rev-vdW-DF2 gives Hf3Zr2N5 (Immm) a density of states within about 0.2 eV of the Fermi level of 0.290 states/eV per atom. vdW-DF-C09 gives Au3Ag3Sn2 (Pm, No. 6) (strained +4.5% in shear between [001] and [010]) (remark: doubtful) a density of states within about 0.2 eV of the Fermi level of 0.300 states/eV per atom. PBEsol gives HfMoN2 (P-6m2) (-2% biaxial strain in the (0001) plane) a density of states within about 0.2 eV of the Fermi level of 0.537 states/eV per atom, an energy relative to the unstrained cell of 13.65 meV/atom and a mean in-plane stress, positive in tension of -10.24 GPa. PBE gives CrMoO6 (P4/mmm, No. 123) (P = 5 GPa) a density of states within about 0.2 eV of the Fermi level of 0.416 states/eV per atom, a spin polarisation near the Fermi level of -36.03 % and a largest spin moment on one atom of 0.290 μB. SCAN predicts that a two-dimensional structure of Mo2NbS5Se has a density of states within about 0.2 eV of the Fermi level of 0.302 states/eV per atom. r2SCAN+rVV10 predicts that TaMoSSe3 (P3m1) has a density of states within about 0.2 eV of the Fermi level of 0.418 states/eV per atom. PBE predicts that CrReS6 (P4/m, No. 83) (P = 10 GPa) has a density of states within about 0.2 eV of the Fermi level of 0.416 states/eV per atom. PBE gives PbSrTa2O6 (P4/mmm) (+1.5% biaxial strain in the (110) plane) a density of states within about 0.2 eV of the Fermi level of 0.364 states/eV per atom.